Calculated properties

According to r2SCAN, a •Si≡O_3 centre near the Si(001)/SiO$_2$ interface (model 2) (2.6 Å into the amorphous SiO2 from interface 1, total charge 0, reaction: Si-Cl + H2O → Si-OH + HCl) (remark: one path at one site in one model; not checked against measurements) has an initial-state energy relative to the isolated neutral passivated site and gas-phase H$_2$O of -0.32 eV, an E$_{TS}$ − [E(neutral passivated site) + E(H$_2$O, gas)] of 0.82 eV and an E$_{final}$ − [E(isolated neutral passivated site) + E(H$_2$O, gas)] of -0.74 eV.
At the HISS level, a Si dangling bond (backed by two Si and one Ge, a model of the Pb1 centre) near the interface of SiO$_2$ on strained Si$_{0.75}$Ge$_{0.25}$(001), lattice-matched in-plane to Si (1.0 Å into the Si0.75Ge0.25 from interface 1, total charge 0, reaction: Si-F + H2O → Si-OH + HF) (remark: one path at one site in one model; not checked against measurements) shows an initial-state energy relative to the isolated neutral passivated site and gas-phase H$_2$O of -0.04 eV and an E$_{final}$ − [E(isolated neutral passivated site) + E(H$_2$O, gas)] of 0.37 eV.
According to r2SCAN+rVV10, a Si dangling bond (backed by three Si) near the interface of Al2O3 on Si(001) (0.5 Å into the Si from interface 2, the lower (001) face of Si against Al2O3, total charge 0, reaction: Si-H + H2O → Si-OH + H2) (remark: one path at one site in one model; the reactants have a lower arrangement; not checked against measurements) has an initial-state energy relative to the isolated neutral passivated site and gas-phase H$_2$O of -0.58 eV.
According to RPBE, near-interface Si dangling bond (back bonds: 2 N, 1 O) in Si$_4$O$_5$N$_2$ on Si(001) (1.9 Å into the amorphous Si4O5N2 from interface 1, total charge 0, reaction: Si-F + H2O → Si-OH + HF) (remark: one path at one site in one model; not checked against measurements) has an initial-state energy relative to the isolated neutral passivated site and gas-phase H$_2$O of -0.01 eV, an E$_{TS}$ − [E(neutral passivated site) + E(H$_2$O, gas)] of 2.08 eV and an E$_{final}$ − [E(isolated neutral passivated site) + E(H$_2$O, gas)] of 0.25 eV.